DFT results

low-density non-crystalline InGaZnO4 (mass density 4.75 g/cm³), O atom (bonded to 2 Ga and 1 Zn; 2.86 Å from the defect) at an O vacancy holding one H (charge -1; as H on metal; the missing O was bonded to 2 Ga and 1 Zn; nearest metals Zn at 1.7 Å, Ga at 1.7 Å, Ga at 2.9 Å, Ga at 3.5 Å and In at 3.8 Å) by LAK on r2SCAN geometries (remark: such values missed their lab check; a learned potential made the glass; metals trap two of the electrons, and in HSE06 such forms are almost never as stable as charge +1) => electric quadrupole coupling constant C_Q of the O-17 nucleus 4.37 MHz
amorphous ternary oxide containing indium and gallium in a mole ratio of 1 to 1, O atom (bonded to 1 In and 2 Ga; 2.57 Å from the defect) at interstitial H (charge +1; as a hydroxyl; nearest metals Ga at 2.4 Å, In at 2.6 Å, Ga at 2.9 Å, In at 3.0 Å and In at 3.2 Å) by LAK on r2SCAN geometries (remark: such values missed their lab check; a learned potential made the glass) => electric quadrupole coupling constant C_Q of the O-17 nucleus 5.25 MHz